PET-MAD-S 1.6 (machine-learned potential) predicts that the (0001) surface of Ag3Ga2 [R-3] (10.7 Å film) has a surface energy of 0.61 J/m².

GGA-PBEsol gives a Ti-on-Nb substitution (Ti_Nb) in NbW₅Mo₂ [I4/mmm] (substitution level 1/4) a substitution energy of -0.36 eV.

BEEF-vdW gives a Ni-on-Zn substitution (Ni_Zn) in Ir₃ZnGa₂ [P4/mmm] (substitution level 1/4) a density of states within about 0.4 eV of the Fermi level of 0.324 states/eV per atom, a spin polarisation near the Fermi level of -14.47 %, a net spin moment of the cell of 1.147 μB and a largest spin moment on one atom of 0.671 μB.

r2SCAN meta-GGA predicts that a Si-on-Ti substitution (Si_Ti) in B2 TiRu [Pm3̄m] (substitution level 1/16) has a substitution energy of -0.21 eV.

GGA-PBEsol gives a (100) film of Au2InSn (about 8 Å thick ({11-20} on the underlying hexagonal axes), with Ag for the outermost In) a calculated band gap of 0.00 eV.

GGA-PBEsol gives an Al-on-Ni substitution (Al_Ni) in NiTeO [P4/nmm] (substitution level 1/8) a density of states within about 0.4 eV of the Fermi level of 0.573 states/eV per atom, a spin polarisation near the Fermi level of -7.37 % and a largest spin moment on one atom of 0.981 μB.

N12-SX gives the (112̄0) surface of CdAl₄As₄Se [R3m] (6.1 Å thick film) a calculated smallest direct gap of 1.002 eV.

BLYP gives Ca₂Pd₃Ag [R3̄m] a density of states within about 0.4 eV of the Fermi level of 0.393 states/eV per atom.

r²SCAN+rVV10 gives a neutral B-on-Mn antisite in TaMnB4 [P6/mmm] (48-atom cell) (remark: doubtful) a net spin moment of the cell of 1.378 μB.

HSE06 hybrid DFT predicts that the (112̄0) surface of NaTbSe₂ [R3̄m] (8.2 Å thick film) has a largest spin moment on one atom of 5.918 μB.

r2SCAN meta-GGA predicts that an Ir-on-Ga substitution (Ir_Ga) in Heusler Co₂MnGa (substitution level 1/8) has a lattice constant a of 5.716 Å, a mean distance from the doped site to its 8 nearest neighbours of 2.461 Å and a change in volume per atom of 2.041 %.

HSE06 hybrid DFT gives the (112̄0) surface of Li₃AcBi₂ [P3̄m1] (4.8 Å thick film) a surface energy of 0.57 J/m².

optB88-vdW predicts that the (100) surface of TiV₅ [Cmmm] (6.5 Å thick film) has a work function of 4.41 eV.

optB86b-vdW gives a S-on-Se substitution (S_Se) (site 2 of 3) in a sheet of Hf₂PtSe₃Te₃ (substitution level 1/9) (remark: doubtful: it includes the strain energy of another functional's geometry) a substitution energy of -0.50 eV.

HSE06 hybrid DFT predicts that a neutral native O interstitial (Oᵢ) in LaBSiO₅ [P3₁] (calculated in a cell of 24 atoms) has a calculated widest gap near the Fermi level of 6.156 eV and a calculated gap between filled and empty levels of 6.156 eV.

r2SCAN meta-GGA predicts that a P-on-Ga substitution (P_Ga) in delafossite CuGaO₂ [R3̄m] (25% P substitution) has a median energy of the optical transitions of 5.479 eV.